DFT results

We ran PBEsol on Mg3STe2 in P3m1 (remark: without LO-TO splitting) and found that its highest Γ-point phonon frequency is 354 cm^-1.

When Mg3Cd5O8 in Pm is calculated with MACE-MPA-0 (machine-learned potential), the polycrystalline shear modulus in the Voigt-Reuss-Hill approximation is 27.15 GPa, the VRH-averaged elastic modulus E is 74.19 GPa, the ν (Hill average) is 0.366, the longitudinal sound velocity vl (polycrystalline) is 4.938 km s⁻¹, the vt (polycrystal) is 2.268 km s⁻¹ and the Debye temperature (elastic) is 308.5 K.

We ran PBEsol on Fe2BiAsO6 in R3 (AFM, alternating (10-11) planes) and found that its largest local spin magnetic moment μ_spin is 3.650 μ_B.

When ScAl2GaO6 in R3 (+3.38% shear strain between [1-100] and [0001]) is calculated with MACE-MPA-0 (machine-learned potential), the E_strain is 3.136 meV per atom and the shearing stress (τ) is 3.015 GPa.

We ran PBEsol on rock-salt ScN in Fm-3m (+1% biaxial strain in the (111) plane) and found that its E_strain is 3.370 meV per atom and its ⟨σ∥⟩ (tension positive) is 4.796 GPa.

We ran vdW-DF-cx on GaB3N3P in Pmm2 and found that its theoretical energy band gap is 1.44 eV.

We ran GFN1-xTB (tight binding) on Al4SbAs3 in P-43m (on the lattice of Ga4SbAs3) and found that its longitudinal sound velocity vl (polycrystalline) is 4.199 km s⁻¹, its vt (polycrystal) is 2.426 km s⁻¹ and its Debye temperature (elastic) is 273.0 K.

When GeSSe in P3m1 is calculated with RPBE+D3 (remark: without LO-TO splitting), the highest Γ-point phonon frequency is 348 cm^-1.

When ordered ScTe0.5Se0.5 in R-3m (lattice fixed to that of Bi2TeSe) is calculated with optB88-vdW (remark: doubtful), the ⟨vF⟩ is 1.977 10⁵ m/s.

When Cu2NiSnS4 in Fmm2 is calculated with PET-OMat-S (machine-learned potential), the V/N is 19.3 Å³/atom.

When Sn2FeNbO6 in Pmm2 (+1.6% uniaxial strain parallel to [010]) is calculated with rev-vdW-DF2, the total magnetic moment per atom is 0.50 μB/atom.

We ran PBE on ordered Hg0.2Zn0.8Se0.8Te0.2 in Imm2 (+1.2% biaxial strain parallel to (001)) and found that its theoretical energy band gap is 0.38 eV.